Calculated properties

| Compound | Space group | Method | Remark | Enthalpy of formation [eV per atom] | experiment |
|---|---|---|---|---|---|
| YLuTa₂O₈ | P2 | DFT (PBE) | doubtful: it includes the strain energy of another functional's geometry | -3.39 | - |
| Sc₂OSeTe | P1 | DFT (PBE) | doubtful: it includes the strain energy of another functional's geometry | -1.92 | - |
| HgZnSe2 | R3m | DFT-LDA | - | -0.37 | - |
| HfCl3 | P63/mcm | rSCAN | doubtful: it includes the strain energy of another functional's geometry | -1.97 | HfCl3 (phase not stated): formation enthalpy = -195 kcal/mol (298 K) |
| Y2In3BN6 | Cm | PET-OMat-S (machine-learned potential) | - | -0.45 | - |
| VTaHfC3 | P3m1 | DFT (PBE) | - | -0.68 | - |
| CsBiZr2O6 | P4/mmm | MACE-MPA-0+D3(BJ) (machine-learned potential) | - | -2.65 | - |
| HgGeSbBi | R3m | DFT (PBE) | - | 0.21 | - |
| Co₄GeSi | P6̄m2 | DFT (PBEsol) | - | -0.31 | - |
| GeZrO4 | Pc | RPBE | doubtful: it includes the strain energy of another functional's geometry | -2.27 | - |
| Pb₂ZrRuO₆ | P4/mmm | DFT (PBE) | doubtful: it includes the strain energy of another functional's geometry | -1.68 | - |
| NaMnAsO4 | Pnma | DFT (r2SCAN) | not the ground state; doubtful: it includes the strain energy of another functional's geometry | -1.81 | - |
| Hg₂MgS₂Se | I4̄m2 | DFT (PBEsol) | - | -0.58 | - |
| ZrOHCl | Pmm2 | DFT (PBE) | - | -1.28 | - |
| NbAg | Pm3̄m | DFT (PBE) | doubtful: it includes the strain energy of another functional's geometry | 0.54 | - |
| BiGeSbTe₄ | I4̄m2 | DFT (PBEsol) | - | -0.02 | - |
| Mo₃VS₈ | P6̄m2 | r2SCAN+rVV10 | doubtful: it includes the strain energy of another functional's geometry | -1.06 | - |
| β-quartz GeO₂ | - | DFT-LDA | doubtful: it includes the strain energy of another functional's geometry | -1.75 | GeO2 (phase not stated): formation enthalpy = -580 kJ/mol (298 K) |
| Li₄Ga₄SSe₇ | P3m1 | r2SCAN+D3(BJ) | - | -0.74 | - |
| sillimanite (Al₂SiO₅) | Pnma | DFT-LDA | doubtful: it includes the strain energy of another functional's geometry | -3.25 | formation enthalpy = -623.7 kcal/mol (sillimanite, 291 K) |
| TaFe₂ | Fd3̄m | DFT (PBEsol) | - | -0.25 | TaFe2 (P63/mmc): formation enthalpy = -57.8 kJ/mol |
| ZrTi₂GeO₈ | P1̄ | DFT (PBE) | - | -2.73 | - |
| Ni₃Ag₃Sn₂ | Pmm2 | DFT (PBE) | - | 0.05 | - |
| HgZnGaBi₂ | P2/m | DFT-LDA | - | 0.19 | - |